compound	system	method	remark	result
Si-terminated bare CoSi2(111) surface (outermost trilayer Si-Co-Si)	surface Si atom (bonded to 3 Co and 2 Si, and to Co of the adsorbate; 0.1 Å below the adsorbate-free surface's top heavy atom) beside intact adsorbed Co(CO)3(NO), adsorbate coverage of 0.91 per nm²	PBEsol ΔSCF on r2SCAN+rVV10 geometries	its lab check passed, but had no case like this; at best metastable, as a reacted form is lower	E_B(Si 2p3/2) (E_F = 0, calibrated to one experimental line) 99.17 eV; ΔE_B(Si 2p3/2) relative to the substrate line -0.41 eV
a-SiO2 (4.1 OH/nm²)	surface Si atom (bonded to 3 O, and to S of the adsorbate; 1.3 Å below the adsorbate-free surface's top heavy atom) beside adsorbed atomic S, adsorbate coverage of 0.69 per nm²	PBEsol ΔSCF on r2SCAN+rVV10 geometries	its lab check passed, but had no case like this; one small patch, and a learned potential made the glass; the surface is metastable, as it has a lower form; a bond of the surface opens	silicon 2p3/2 ionisation energy referred to the adsorbate-free surface's vacuum level after calibration against a single measured line 108.37 eV; ΔE_B(Si 2p3/2) relative to the substrate line -0.22 eV
bare NiSi(010), in the setting Pnma, whose b is the shortest axis	surface Si atom (bonded to 4 Ni and Si, and to Al of the adsorbate; 0.2 Å above the adsorbate-free surface's top heavy atom) beside reacted AlMe2(OiPr) (split into C4H10AlO (on Ni and Si) and CH3 (on Si)), coverage 0.44 per nm²	r2SCAN ΔSCF on r2SCAN+rVV10 geometries	its lab check passed, but had no case like this; the thin slab distorts; the surface is metastable, as it has a lower form; other products may be lower	E_B(Si 2p3/2) (E_F = 0, calibrated to one experimental line) 98.70 eV; ΔE_B(Si 2p3/2) relative to the substrate line -0.87 eV; initial-state term of ΔE_B(Si 2p3/2) relative to the substrate line -0.73 eV; final-state contribution to the Si 2p3/2 core-level shift relative to the substrate peak -0.14 eV
Si(100)(2×1) with 0.5 ML OH and 0.5 ML H paired on each dimer, with OH confined to one side of the row	surface Si atom (bonded to O and 2 Si, and to Cl of the adsorbate; 1.5 Å below the adsorbate-free surface's top heavy atom) beside reacted Cl2 (split into 2 × Cl (on Si)), adsorbate coverage of 0.85 per nm²	r2SCAN ΔSCF on r2SCAN+rVV10 geometries	other products may be lower	silicon 2p3/2 ionisation energy referred to the adsorbate-free surface's vacuum level after calibration against a single measured line 105.42 eV; ΔE_B(Si 2p3/2) relative to the substrate line 1.85 eV; initial-state term of ΔE_B(Si 2p3/2) relative to the substrate line 1.21 eV; final-state contribution to the Si 2p3/2 core-level shift relative to the substrate peak 0.64 eV
bare RuAl(110)	Si atom (bonded to 3 C and Cl) of intact adsorbed SiMe3Cl, coverage 1.00 per nm²	PBEsol ΔSCF on r2SCAN+rVV10 geometries	its lab check passed, but had no case like this; at best metastable, as a reacted form is lower; the hole is probably overscreened in this small cell	E_B(Si 2p3/2) (E_F = 0, calibrated to one experimental line) 101.34 eV
clean β-Si3N4(0001) surface	surface Si atom (bonded to 3 N, and to Cl of the adsorbate; 0.3 Å below the adsorbate-free surface's top heavy atom; one of 3 alike) beside intact adsorbed HfCl4, adsorbate coverage of 0.67 per nm²	PBEsol ΔSCF on r2SCAN+rVV10 geometries	its lab check passed, but had no case like this; the surface is metastable, as it has a lower form; partly dissociated, with a bond stretched by over 18%	silicon 2p3/2 ionisation energy referred to the adsorbate-free surface's vacuum level after calibration against a single measured line 107.46 eV; ΔE_B(Si 2p3/2) relative to the substrate line 0.74 eV
fluorinated monoclinic HfO2(-111) with a surface F density of 18.3 × 10¹⁴ cm⁻²	Si atom (bonded to 3 C and Cl) of intact adsorbed SiMe3Cl, adsorbate coverage of 0.76 per nm²	PBEsol ΔSCF on r2SCAN+rVV10 geometries	its lab check passed, but had no case like this; the surface is metastable, as it has a lower form; a bond of the surface opens	silicon 2p3/2 ionisation energy referred to the adsorbate-free surface's vacuum level after calibration against a single measured line 107.96 eV
bare C54-phase TiSi2(001)	surface Si atom (bonded to 4 Ti, and to Ta of the adsorbate; 0.1 Å above the adsorbate-free surface's top heavy atom) beside reacted Ta(NMe2)5 (split into C8H24N4Ta (on Si and Ti) and C2H6N (on Ti)), adsorbate coverage of 0.64 per nm²	PBEsol ΔSCF on r2SCAN+rVV10 geometries	its lab check passed, but had no case like this; the thin slab distorts; the surface is metastable, as it has a lower form; other products may be lower	E_B(Si 2p3/2) (E_F = 0, calibrated to one experimental line) 99.26 eV; ΔE_B(Si 2p3/2) relative to the substrate line 0.10 eV